Simulation summary

Compound  Symmetry  Case  Functional  Result
HfTiZnGa  I-4m2  -  rev-vdW-DF2  density of states N(E) averaged over approximately EF ± 0.2 eV 0.796 states/eV per atom; Fermi velocity averaged over the Fermi surface 3.422 10⁵ m/s
HfRhCuAl  F-43m  -  DFT-HSE06  density of states N(E) averaged over approximately EF ± 0.2 eV 0.499 states/eV per atom; Fermi velocity averaged over the Fermi surface 5.013 10⁵ m/s; Hill shear modulus 40.69 GPa; Young's modulus (Voigt–Reuss–Hill average) 112.9 GPa; elastic tensor component C11 208.2 GPa; elastic tensor component C12 147.1 GPa
TaRh2Ru  P4/mmm  on the lattice of TaRh2Ni  DFT-r2SCAN  density of states N(E) averaged over approximately EF ± 0.2 eV 0.709 states/eV per atom; Fermi velocity averaged over the Fermi surface 5.088 10⁵ m/s; direction-averaged Drude plasma frequency 6.390 eV; Drude ħω_p (ab-plane component) 6.184 eV; Drude plasma energy ħω_p along the c axis 6.783 eV; orientationally averaged ρλ figure of merit 6.965 10⁻¹⁶ Ω m²
LaNi2Ag3  P6/mmm  -  DFT-r2SCAN  density of states N(E) averaged over approximately EF ± 0.2 eV 0.374 states/eV per atom; direction-averaged Drude plasma frequency 3.679 eV; Drude ħω_p (ab-plane component) 3.292 eV; Drude plasma energy ħω_p along the c axis 4.350 eV; orientationally averaged ρλ figure of merit 20.66 10⁻¹⁶ Ω m²; ρλ perpendicular to the c-axis 24.66 10⁻¹⁶ Ω m²
LaNi2Ga  P63/mmc  -  DFT-HSE06  density of states N(E) averaged over approximately EF ± 0.2 eV 0.516 states/eV per atom
Ti5Ru4Al  P4/mmm  -  SCAN+rVV10  density of states N(E) averaged over approximately EF ± 0.2 eV 0.486 states/eV per atom
Ti4InGeC2  P-6m2  -  DFT-HSE06  density of states N(E) averaged over approximately EF ± 0.2 eV 0.296 states/eV per atom
Ti2Mo2N3  C2/m  -  DFT-HSE06  density of states N(E) averaged over approximately EF ± 0.2 eV 0.346 states/eV per atom
MoCuAl  Imma  -  HISS  density of states N(E) averaged over approximately EF ± 0.2 eV 0.264 states/eV per atom
ScZrSnN  P-6m2  on the lattice of ScTiSnN  rSCAN  density of states N(E) averaged over approximately EF ± 0.2 eV 0.291 states/eV per atom
Ge2TeSe6  C2/m  on the lattice of Sn2TeSe6  OFR2  density of states N(E) averaged over approximately EF ± 0.2 eV 0.116 states/eV per atom
NiAlPSe  R3m  -  DFT-PBEsol  density of states N(E) averaged over approximately EF ± 0.2 eV 0.784 states/eV per atom; Fermi velocity averaged over the Fermi surface 4.021 10⁵ m/s; Hill shear modulus 16.91 GPa; Young's modulus (Voigt–Reuss–Hill average) 47.69 GPa; elastic tensor component C11 138.5 GPa; elastic tensor component C12 75.64 GPa
SnAs  P63/mmc  -  rMS-RPBEl  density of states N(E) averaged over approximately EF ± 0.2 eV 0.218 states/eV per atom; Fermi velocity averaged over the Fermi surface 6.592 10⁵ m/s
TiWGe2Si2  C2  -  HSEsol  density of states N(E) averaged over approximately EF ± 0.2 eV 0.210 states/eV per atom
VMnGa  I4mm  +1.5% uniaxial strain along [001], other dimensions held  MN15-L  density of states N(E) averaged over approximately EF ± 0.2 eV 0.934 states/eV per atom; Fermi velocity averaged over the Fermi surface 2.463 10⁵ m/s
MgHfZnGa  Pmmm  +2.25% biaxial strain in the (010) plane, other dimensions held  DFT-r2SCAN  density of states N(E) averaged over approximately EF ± 0.2 eV 0.322 states/eV per atom; Fermi velocity averaged over the Fermi surface 6.523 10⁵ m/s; energy relative to the unstrained structure 11.70 meV atom⁻¹; mean in-plane normal stress in the tension-positive convention 4.544 GPa